Simulation summary

HISS + one-dimensional multiphonon theory with HSE06 coupling predicts that interstitial C in 4H-silicon carbide (N↑ − N↓ equivalent to 1 μB at q = -1 and 0 μB at q = -2) (remark: such values missed their lab check badly, and real capture can be far faster) has a σ_n (direct multiphonon, 300 K, q = -1) of 1.6e-16 cm².
transition-state theory on rev-vdW-DF2//r²SCAN+rVV10 predicts that the reaction Hf(OiPr)4 → C12H27HfO4* + H* (by C-H scission; Hf(OiPr)4 = tetraisopropoxohafnium) at a full inhibitor layer of acetylacetone (enol) (bound by Hacac → C5H7O2* + ½ H2; 2.7 per nm²) on bare (110) face of tungsten (A = 1.48 nm², P = 10 Pa) (remark: not checked against measurements; with estimated vibrations) has an Arrhenius activation energy E_a with the adsorbed state as initial state, T = 250 °C of 2.05 eV, a log10 of the forward rate constant from the adsorbed state (s⁻¹) at 250 °C of -10.1, a base-10 logarithm of the reverse rate coefficient in s⁻¹ at 250 °C of 6.8 and a log10 of the reactive sticking probability at 250 °C of -23.8.